We ran DD-PBE0 on r2SCAN geometries on an added Co atom in a-SiOCN (11% H) (net charge +1, Fermi energy at midgap, cell average over ground-state sites) (remark: not checked against measurements; the glass is a bond-switching model; this method may prefer other sites) and found that its solution energy with a gas-phase Co atom as reference is -1.31 eV.